Computed values

* Zr4AsP3Te2Se2 (P1): DFT (r2SCAN) highest zone-centre vibration of the computed cell 318.8 cm⁻¹, energy of mixing from Zr2As2TeSe and Zr2P2TeSe in the Imm2 structure 2.303 meV/atom
* VNbCl6 (I4/mmm): hybrid DFT (HSE06) (remark: not the ground state) highest zone-centre vibration of the computed cell 375.8 cm⁻¹, largest spin moment on one atom 2.591 μB
* AgRbCs4O2Te (P4/mmm): r²SCAN+D4 highest zone-centre vibration of the computed cell 513.2 cm⁻¹, energy of mixing from Cs5AgO2Te and Rb5AgO2Te in the P4/mmm structure 7.412 meV/atom
* Li2Tl2SSe3 (C2): hybrid DFT (HSE06) highest zone-centre vibration of the computed cell 357.2 cm⁻¹
* WMoO6 (Cmm2): DFT (PBEsol) highest zone-centre vibration of the computed cell 1017 cm⁻¹
* Ir2CdGa (Cmmm): PET-OMat-S (machine-learned potential) highest zone-centre vibration of the computed cell 224.8 cm⁻¹
* SnNa2Cl4F2 (C2/m): hybrid DFT (HSE06) highest zone-centre vibration of the computed cell 469.4 cm⁻¹
* wakefieldite (VYO4): DFT (r2SCAN) highest zone-centre vibration of the computed cell 914.2 cm⁻¹
* Cd2MgTe3 (Pm): MACE-MPA-0 (machine-learned potential) highest zone-centre vibration of the computed cell 232.9 cm⁻¹, energy of mixing from MgTe and CdTe in the R3m structure 5.190 meV/atom
* SnCdLiNaS3Se (P1): DFT (r2SCAN) highest zone-centre vibration of the computed cell 339.4 cm⁻¹, energy of mixing from Li2CdSnS3Se and Na2CdSnS3Se in the Cm structure 9.796 meV/atom
* ZnMgNa2Sb2 (P-4m2): hybrid DFT (HSE06) highest zone-centre vibration of the computed cell 251.9 cm⁻¹
* In3Au2CuPd3Hf3 (Imm2): PET-OMAD-S (machine-learned potential) highest zone-centre vibration of the computed cell 166.4 cm⁻¹, energy of mixing from HfPdCuIn and HfPdAuIn in the F-43m structure 4.347 meV/atom
* InGaTeS2 (Cmc21): DFT (LDA) highest zone-centre vibration of the computed cell 379.2 cm⁻¹
* VInF3 (Pm-3m), -1% biaxial strain in the (111) plane: DFT (PBEsol) highest zone-centre vibration of the computed cell 475.2 cm⁻¹, largest spin moment on one atom 2.297 μB, energy relative to the unstrained cell 0.141 meV/atom, mean in-plane stress, positive in tension -0.209 GPa
* AgMnSc2C (P4/mmm), uniaxial strain ∥ [001]: +1%: MACE-MPA-0 (machine-learned potential) highest zone-centre vibration of the computed cell 566.1 cm⁻¹, energy relative to the unstrained cell 0.529 meV/atom, uniaxial stress, positive in tension 1.039 GPa
* Cs2KRbSeS (I212121): DFT (LDA) highest zone-centre vibration of the computed cell 170.3 cm⁻¹
* ThCs2BrCl4I (I4mm): MACE-MPA-0 (machine-learned potential) highest zone-centre vibration of the computed cell 268.2 cm⁻¹
* PbRa2BaF8 (P4/mmm): hybrid DFT (HSE06) highest zone-centre vibration of the computed cell 316.4 cm⁻¹, energy of mixing from BaRa3F8 and BaPb3F8 in the Pm-3m structure 8.799 meV/atom
* TiZr2Se3H3I3 (Cm): HSE06+D3 highest zone-centre vibration of the computed cell 1156 cm⁻¹, energy of mixing from ZrSeHI and TiSeHI in the R3m structure 10.90 meV/atom
* Al2AgLiTe4 (I-42m): hybrid DFT (HSE06) highest zone-centre vibration of the computed cell 364.6 cm⁻¹
* low-cristobalite AlPO4 (C2221): DFT (PBEsol) highest zone-centre vibration of the computed cell 1208 cm⁻¹
* Cu2GaBTe2Se2 (C2): hybrid DFT (HSE06) highest zone-centre vibration of the computed cell 551.9 cm⁻¹, energy of mixing from Cu2GaBSe4 and Cu2GaBTe4 in the I-4 structure 23.87 meV/atom
* Al2Co3V (P4/mmm): PET-OMat-S (machine-learned potential) highest zone-centre vibration of the computed cell 367.9 cm⁻¹
* AlZrHf (Pm): PET-OMat-S (machine-learned potential) highest zone-centre vibration of the computed cell 303.4 cm⁻¹, energy of mixing from Zr2Al and Hf2Al in the P-62m structure 11.34 meV/atom
* AgYBaS2Te (Cmcm): DFT (PBEsol) highest zone-centre vibration of the computed cell 262.9 cm⁻¹
* CaMgAu2Ga (F222): PET-OMat-S (machine-learned potential) highest zone-centre vibration of the computed cell 251.5 cm⁻¹
* GaAl3Se2S2 (Pm): HSE06+D3 highest zone-centre vibration of the computed cell 481.6 cm⁻¹, energy of mixing from Ga2SeS and Al2SeS in the P2/m structure -8.433 meV/atom
* CdZnS2 (P-4m2): DFT (PBEsol) highest zone-centre vibration of the computed cell 305.3 cm⁻¹, energy of mixing from ZnS and CdS in the F-43m structure 15.85 meV/atom
* cubic AgIn5S8: DFT (r2SCAN) highest zone-centre vibration of the computed cell 365.5 cm⁻¹
* In2Ca2SrAs4 (C2/m): hybrid DFT (HSE06) highest zone-centre vibration of the computed cell 226.1 cm⁻¹, energy of mixing from Sr3In2As4 and Ca3In2As4 in the C2/m structure 5.381 meV/atom
* InBiS (C2/m): PET-OMat-S+D3(BJ) (machine-learned potential) highest zone-centre vibration of the computed cell 259.6 cm⁻¹
* Ag2FeVS4 (Amm2), on the lattice of Ag2FeSnS4: MACE-MPA-0 (machine-learned potential) highest zone-centre vibration of the computed cell 303.0 cm⁻¹